DFT results

aqueous conversion of [Ga(C4H4O4)(H2O)5]⁺ (octahedral, singlet, ligand bound by 1 carboxyl O) to [Ga(C4H5O4)(OH)(H2O)4]⁺ (octahedral, singlet, ligand bound by 1 carboxyl O, protonated at carboxyl O), balanced by liquid water; ligand, in any protonation state: succinate by LC-ωPBE-D3(BJ)/SMD//B3LYP-D4 with no outer waters (remark: not checked against measurements) -> standard Gibbs energy difference (products − reactants) at 25 °C -8.7 kJ/mol